Computed values

[DFT-PBEsol] MgSeTe2Zn2(010) surface (Imm2), d_slab = 8.6 Å: electron affinity = 3.9 eV
[r²SCAN+D3(BJ)] wurtzite AlAs (P63mc), (10-10) surface, 10.5 Å film: electron affinity = 3.7 eV [experiment: AlAs (F-43m): electron affinity 3.5 eV (300 K)]
[HSE03] ordered Hf0.5Ti0.5O2(110) surface (Pmc21), d_slab = 10.7 Å: electron affinity = 3.9 eV
[vdW-DF-C09] ReAg2Cl6 (R-3), sheet, 1 layer: electron affinity = 5.7 eV
[r²SCAN+D3(BJ)] ZrSe3 (P21/m), sheet, 1 layer: electron affinity = 4.8 eV
[r²SCAN0] AlInN3Y(11-20) surface (P3m1), d_slab = 6.5 Å: electron affinity = 3.1 eV
[DFT (LDA)] CGePbSn(11-20) surface (P3m1), d_slab = 4.0 Å: electron affinity = 4.3 eV
[optB88-vdW] WMoSe4 (C2/m), sheet, 2 layers: electron affinity = 4.1 eV